Au2Sn (Cm) (no spin) was studied in DFT (r2SCAN), where its formation energy equals -0.05 eV atom⁻¹.
ZnGeSb2 (#115) was studied in DFT (r2SCAN), where its formation energy equals -0.04 eV atom⁻¹.
Within DFT (r2SCAN), Cu5Si3 (P-3m1) is found to have a crystallographic density Dx of 6.18 g/cc, a ΔE vs. competing phases of 80 meV per atom, a cohesion energy of 4.17 eV atom⁻¹ and a DOS(EF) of 0.22 per eV per atom.
Within DFT (r2SCAN), ordered W0.5Mo1.5N3 (#182) is found to have a crystallographic density Dx of 8.61 g/cc, a ΔE vs. competing phases of -30 meV per atom, a cohesion energy of 5.92 eV atom⁻¹ and a DOS(EF) of 0.02 per eV per atom.
CuAuGe (#216) was studied in DFT (r2SCAN), where its crystallographic density Dx equals 10.39 g/cc, its ΔE vs. competing phases equals 176 meV per atom, its cohesion energy equals 3.59 eV atom⁻¹ and its DOS(EF) equals 0.38 per eV per atom.
Within r2SCAN+rVV10, Ag2Ta2Se5 (#11) is found to have a volume of 22.1 Å^3/atom.
FeGa3 (#194) was studied in DFT (r2SCAN), where its theoretical energy gap equals 0.00 eV.
Within hybrid DFT (HSE06), Fe2AlMoO6 (R3) is found to have a theoretical energy gap of 1.46 eV.
Within DFT (r2SCAN), KNbTe2 (#166) is found to have a shear modulus μ of 19 GPa and an E of 48 GPa.
Zr2AlSb2 (P21) was studied in r2SCAN+rVV10, where its magnetic moment equals 0.00 μB/atom.
TiNb5C4 (#12) was studied in DFT (r2SCAN), where its bulk modulus equals 235 GPa.
TiPt3Sb5 (#1) was studied in r2SCAN+rVV10, where its volume equals 22.2 Å^3/atom.
Within r2SCAN+rVV10, CuPtS2 (#115) is found to have a crystallographic density Dx of 7.56 g/cc, a ΔE vs. competing phases of 13 meV per atom, a cohesion energy of 4.49 eV atom⁻¹ and a DOS(EF) of 0.37 per eV per atom.
Within DFT (r2SCAN), the (11-1) surface of Ta5Ni6Sn6 (Cm) (no spin) is found to have a surface energy per unit area of 1.96 J m-2.
CaNdNi6 (#160) was studied in DFT (r2SCAN) (remark: 4f moments left out; the magnetic order is undecided), where its largest local moment equals 0.49 Bohr magnetons.
The (111) surface of MnP-type IrSi (#62) was studied in DFT (r2SCAN), where its surface energy per unit area equals 2.06 J m-2.